DFT results

| crystal | space group | case | theory | remark | result |
|---|---|---|---|---|---|
| HfO2 | Pca21 | vacancy of O, on the O site with 4 Hf neighbours at a mean 2.18 Å, net spin 1 μB at charge +1 and 0 μB at charge 0, in a metastable form at charge +1 | HSE | such values missed their lab check | structural relaxation energy of the q = +1 state from the atomic positions of the q = 0 state 1.04 eV; Huang-Rhys parameter for charge state +1, from the relaxed geometry of charge state 0 34; energy of the effective phonon mode at charge +1, 1D configuration coordinate for the +1/0 transition 24 meV; structural relaxation energy of the q = 0 state from the atomic positions of the q = +1 state 1.02 eV; Huang-Rhys parameter for charge state 0, from the relaxed geometry of charge state +1 33; energy of the effective phonon mode at charge 0, 1D configuration coordinate for the +1/0 transition 25 meV |
| monoclinic Ga2O3 | - | H_i-V_O, 3-fold Ga-coordinated O site, mean distance 1.91 Å, total magnetic moment 0 μB for q = +3 and 1 μB for q = +2, metastable configuration for q = +3 | HSE | it has rearranged away from the named sites; one charge is never the lowest (negative U); the pair isn't bound at some charges; such values missed their lab check | structural relaxation energy of the q = +3 state from the atomic positions of the q = +2 state 1.83 eV |
| beta-Si3N4 | - | Re_Si, total spin moment of 2 μB in the -5 charge state and 1 μB in the -6 charge state | DD-r2SCAN | an unsure charge correction; such values missed their lab check | structural relaxation energy of the q = -5 state from the atomic positions of the q = -6 state 0.76 eV; Huang-Rhys parameter for charge state -5, from the relaxed geometry of charge state -6 13; energy of the effective phonon mode at charge -5, 1D configuration coordinate for the -5/-6 transition 47 meV; structural relaxation energy of the q = -6 state from the atomic positions of the q = -5 state 0.83 eV; Huang-Rhys parameter for charge state -6, from the relaxed geometry of charge state -5 14; energy of the effective phonon mode at charge -6, 1D configuration coordinate for the -5/-6 transition 48 meV |
| InGaZnO4 | P2/m, #10 | N_O, cation-ordered structure, O site coordinated by 2 Ga + 2 Zn (mean distance 2.03 Å), total magnetic moment 1 μB for q = 0 and 0 μB for q = -1 | DD-r2SCAN | such values missed their lab check | structural relaxation energy of the q = 0 state from the atomic positions of the q = -1 state 1.18 eV; Huang-Rhys parameter for charge state 0, from the relaxed geometry of charge state -1 40; energy of the effective phonon mode at charge 0, 1D configuration coordinate for the 0/-1 transition 25 meV; structural relaxation energy of the q = -1 state from the atomic positions of the q = 0 state 1.27 eV; Huang-Rhys parameter for charge state -1, from the relaxed geometry of charge state 0 39; energy of the effective phonon mode at charge -1, 1D configuration coordinate for the 0/-1 transition 29 meV |